Computed values

Formula & System & Theory & Remark & Result \\
\hline
B diffusion in fcc Cu (bulk) & - & PBEsol & the same calculation in r2SCAN missed its lab check & activation energy including any defect formation 0.98 eV \\
rutile-phase GeO$_2$ (space group P42/mnm) with 3.12% of the O atoms replaced by F (2.2×10²¹ cm⁻³) & neutral dopants in a periodic supercell, undoped r2SCAN lattice parameters, without SOC & r2SCAN & the same calculation in HSE06 missed its lab check & Fermi level above the valence band edge 3.906 eV; rise of the absorption edge 1.754 eV; optical effective mass of the electrons 0.561 m_e; unscreened plasma energy 2.35 eV \\